Computed values

anatase TiO2(101) without adsorbates, etch step *TiF2 + HF(g) → *TiF2-F + H (on 1 O) (HF splitting its H-F bond; once the site has reacted with 2 HF), 1.16 nm² supercell by r²SCAN+rVV10 => length of the newly formed Ti-F bond in the product 1.90 angstrom